[r2SCAN meta-GGA] a-InGaZnO (In:Ga:Zn = 3:2:1), O atom (bonded to 2 In and 2 Zn; 3.50 Å from the defect) at an O vacancy (charge +2; the missing O was bonded to 1 In, 1 Ga and 1 Zn; nearest metals Ga at 2.2 Å, In at 2.5 Å, Zn at 2.6 Å, In at 3.1 Å and Ga at 3.5 Å) (remark: not checked against measurements; a learned potential made the glass; without the cell's charged background, about 0.2 eV higher per unit of positive charge; with the core hole its sign may differ): initial-state O 1s core-level binding energy shift relative to the O average in the defect-free film = 0.45 eV, initial-state O 1s core-level shift (CLS) from the same atom's binding energy in the pristine structure = 0.01 eV